Calculated properties

Li2TeF6 (10-10) (P-31m, trigonal), 13.1 Å slab by DFT-PBEsol -> average nearest-neighbor distance 1.970 Å, slab thickness d between the centres of the outermost atoms 11.68 Å, closest atom–atom distance 1.846 Å
ThRuSi3 (I4mm) by OFR2 (remark: doubtful: it includes the strain energy of another functional's geometry) -> ΔH_f -0.71 eV/atom
SrGe2As2, neutral Sr vacancy in a sheet, 35-atom cell by DFT-PBEsol -> calculated largest eigenvalue gap in the neighborhood of the Fermi level 0.499 eV, calculated energy gap between occupied and unoccupied states 0.000 eV
Al6AgNiRu2 (C2, monoclinic), Al-site Zn (site 4 of 6), 1 of 18 replaced by BEEF-vdW -> N(E) within ~0.4 eV of E_F 0.242 states/eV per atom
Ni6ScSi6 (P-31m, trigonal), Ni-site Mn, 1 of 18 replaced by PET-OMat-S (machine-learned potential) -> energy of substitution 0.23 eV
In3Pd4 (R-3, rhombohedral), In-site Zn, 1 of 12 replaced by BEEF-vdW (remark: doubtful: it includes the strain energy of another functional's geometry) -> energy of substitution 0.08 eV
HfTeHI (R3m, rhombohedral), 2D sheet, number of layers: 2 by r2SCAN+D3(BJ) (remark: doubtful) -> CBM depth below vacuum 2.38 eV
Ca4MgCdP2As2 (Cm) by GLLB-SC -> electron effective mass m* 0.24 m_0
TiPd (P21/m), (010) surface, 6.8 Å film by MS-PBEl -> N(E) within ~0.2 eV of E_F 1.497 states/eV per atom
Hf6Zr2N (Fm-3m) by DFT-PBEsol (remark: without LO-TO splitting) -> highest Γ-point phonon frequency 491 cm^-1
ZnNi6Fe (P4/mmm, tetragonal), neutral vacancy on the Ni sublattice (next to 2 Fe, 8 Ni and 2 Zn), vs. pure elements, 32 atoms/cell by DFT-r2SCAN (remark: doubtful: it includes the strain energy of another functional's geometry) -> ΔE_f 1.68 eV
Hf2MgS4 (110) (C2/m, monoclinic), 10.2 Å slab by BLYP (remark: doubtful: it includes the strain energy of another functional's geometry) -> surface energy per unit area 0.50 J/m²
Pt5GaBi (P4/mmm) by HSEsol -> N(E) within ~0.4 eV of E_F 0.212 states/eV per atom
Al3In2P4Sb (11-20) (R3m, rhombohedral), 6.1 Å slab by sX-LDA -> calculated E_g (direct) 0.542 eV
YSb4Te7 (P-3m1, trigonal), neutral interstitial H atom, calculated in a cell of 36 atoms by HSE06+D3(BJ) -> N(E) within ~0.4 eV of E_F 0.295 states/eV per atom
Hg4MgSe2S2Te (C2, monoclinic) by DFT-r2SCAN (remark: doubtful) -> ΔH_f -0.47 eV/atom